Within SCAN, TiPtTe4 (P2/m) (remark: doubtful: it includes the strain energy of another functional's geometry) is found to have a ΔEf of -0.54 eV atom⁻¹.
Within BLYP, trigonal GeBi2Sb2Te7 (#156) (remark: doubtful: it includes the strain energy of another functional's geometry) is found to have a ΔEf of -0.08 eV atom⁻¹.